Calculated properties

- BaAuFeF6 (C2): HSE (remark: doubtful: two programs disagree under PBEsol) calculated E_g 2.87 eV
- orthorhombic LaZrCu intermetallic (Cmcm), (001) surface, slab thickness = 9.9 Å: r2SCAN+D3(BJ) vacuum work function 3.37 eV